## H2O* dissociation to OH* + H* on the Si-terminated (011) surface of MnP-type RhSi, axes ordered b < a < c, with a precoverage of 12.6 Si per nm², 1.58 nm² cell
optB88-vdW//rev-vdW-DF2 results
remark: not checked against measurements; the surface itself rearranges; the layer rearranges into a higher form than its reference, and a lower one may exist; the search may have missed a lower arrangement of the layer
reaction energy at infinite separation of the adsorbed species: -1.13 eV

## H/Ge(100)-(2×1) (1 ML, one H per dimer atom), C atom (in CH3; bonded to 3 H, and to Ge of the surface) of the adsorbed product of the step Ge-H* + AlMe2(OiPr) → Ge-Me* + AlHMe(OiPr), coverage 0.78 per nm²
r2SCAN ΔSCF on r2SCAN+rVV10 geometries results
remark: the product may have lower forms
BE(C 1s) relative to E_vac of the surface prior to adsorption (single-line experimental calibration): 288.66 eV

## Pca2₁ HfO2 with 6.25% La on cation sites, compensated by vacancies on 1.56% of O sites, clamped to the polar phase's (001) plane at +2% biaxial strain, in its own lowest orientation, one quasi-random Hf30La2O63 cell
HSE06 on r2SCAN+rVV10 geometries results
remark: not checked against measurements
calculated bandgap energy (counting any defect levels): 5.10 eV

## bare hexagonal-structure La2O3(0001) slab, band of the antisymmetric C-H stretch of CH3 bonded to N (the lower in wavenumber of 2 such; one mode per cell) at the reacting site after the step SiMe3(NMe2) → SiMe3* + NMe2*, 1.2 nm² cell
GGA-PBEsol results
remark: such values missed their lab check in r2SCAN+rVV10; the product may have lower forms
harmonic frequency ω: 2880 cm⁻¹

## Al0.75Sc0.25N (wurtzite), Si content 6.25% of cation sites, compensating cation vacancies 2.08% of cation sites, (0001) film at +2% biaxial strain, one quasi-random Al32Sc12Si3N48 cell, uniform polarization reversal through the layered hexagonal structure
r2SCAN+rVV10 results
remark: this method missed its lab check; real films switch at far lower fields
intrinsic coercive field from the maximum slope of the switching path, forward: 18.8 MV/cm
E_c,int from the path's maximum slope, backward direction: 19.5 MV/cm

## Si(OEt)4 adsorbed on bare wurtzite ZnO(10-10), coverage 0.54 per nm², intact
RPBE-D3//r2SCAN+rVV10 results
remark: not checked against measurements
ΔE_ads (negative means binding): -2.62 eV

## uncovered W(110) substrate, one impact of a neutral 50 eV Ar atom, incident along the normal, on a line that passes 1.57 Å from W at the top and 1.69 Å from W at the top, slab at 0 K, depths below the host's highest atom, negative above it
r2SCAN molecular dynamics results
remark: one trajectory, not a mean
nearest-neighbor distance of the projectile at t = 28.2 fs: 1.72 Å
nearest-neighbor distance of the projectile at t = 34.9 fs: 1.71 Å
nearest-neighbor distance of the projectile at t = 39.4 fs: 1.47 Å
nearest-neighbor distance of the projectile at t = 49.1 fs: 2.12 Å
nearest-neighbor distance of the projectile at t = 67.7 fs: 2.37 Å
nearest-neighbor distance of the projectile at t = 92.3 fs: 3.61 Å

## Si dangling-bond defect of the Si_2O≡Si type near the interface of Al2O3 on Si(001), 0.6 Å into the Si from interface 2, the lower (001) face of Si against Al2O3, total charge 0, reaction: Si• + HF → Si-F + H
r2SCAN+rVV10 results
remark: one path at one site in one model; the released atom ends up bonded, not free; an end point may not be fully relaxed; the path dips below its start; not checked against measurements
energy of the reaction-path starting point relative to the neutral dangling bond and HF at infinite separation: -0.41 eV

## amorphous multicomponent oxide with In, Ga and Zn cations in a mole ratio of 1:3:2, O atom (bonded to 2 In, 1 Ga and 1 Zn; 3.53 Å from the defect) at an O vacancy (charge +2; the missing O was bonded to 2 In and 1 Ga; nearest metals In at 2.2 Å, Ga at 2.8 Å, In at 3.0 Å, Zn at 3.2 Å and Ga at 3.3 Å)
LAK on r2SCAN geometries results
remark: such values missed their lab check; a learned potential made the glass
oxygen-17 quadrupolar coupling C_Q: -3.08 MHz

## an isolated pair of neutral Ta and Pb atoms, lowest electronic state found, classical scattering by the repulsive part of the potential, by centre-of-mass energy
scalar-relativistic LDA results
remark: not checked against measurements
transport cross section at 100 eV: 5.88 Å²
transport cross section at 300 eV: 3.86 Å²
transport cross section at 1000 eV: 2.27 Å²
transport cross section at 3000 eV: 1.33 Å²

## gaseous MnO2F, name: fluorodioxomanganese
binary-encounter-Bethe (BEB) theory on G0W0 levels//ωB97X-D3(BJ) results
remark: not checked against measurements; a ground state's spin is unsure
Maxwellian-averaged ionization rate coefficient at an electron temperature of 2 eV: 4.4e-17 m³/s
Maxwellian-averaged ionization rate coefficient at an electron temperature of 3 eV: 5.7e-16 m³/s
Maxwellian-averaged ionization rate coefficient at an electron temperature of 5 eV: 5.3e-15 m³/s
Maxwellian-averaged ionization rate coefficient at an electron temperature of 10 eV: 3.6e-14 m³/s

## 4H-CSi, H–Mg defect pair (H_{i}–Mg_{Si}), on the quasi-cubic site of Si, net spin 2 μB at charge +1 and 1 μB at charge 0, in a metastable form at charge +1
HSE results
remark: such values missed their lab check
photoluminescence linewidth at 0 K for recombination of a conduction-band electron with the defect in charge state +1: 0.32 eV